Calculated properties

## HfGe2SiO8 in Cmmm, #65, +1.2% [010] uniaxial strain
PBE results
theoretical Eg^dir: 2.364 eV